DFT results

1. surface-hydroxylated m-HfO$_2$($\bar{1}$11) (2.3 OH_t and 2.3 OH_br per nm²), O atom (bonded to S, and to Hf of the surface; one of 2 alike) of intact adsorbed MeSO3H, at a coverage of 0.76/nm²: r²SCAN ΔSCF on r²SCAN+rVV10 geometries (remark: not checked against measurements; at best metastable, as a reacted form is lower) O 1s binding energy shift relative to O bonded to S in gas-phase methanesulfonic acid 0.05 eV, initial-state part of the O 1s shift (relative to O bonded to S in gaseous MeSO3H) 1.61 eV, final-state (screening) part of the O 1s shift (relative to O bonded to S in gaseous MeSO3H) -1.56 eV